Calculated properties

Formula, Symmetry, Functional, Theoretical energy gap [eV], experiment
LaZnIn, P63/mmc, r2SCAN meta-GGA, 0.00, -
Zr₅SrN₇, "Cmcm, no. 63", HSE06 hybrid DFT, 0.00, -
andalusite (Al₂SiO₅), -, HSE06 hybrid DFT, 6.83, "band gap 9.2 eV (andalusite, 300 K, normal-incidence specular reflectance)"
C₂₂H₂₄CdCl₂N₈O₂S₂, "P-1, no. 2", HSE06 hybrid DFT, 4.18, -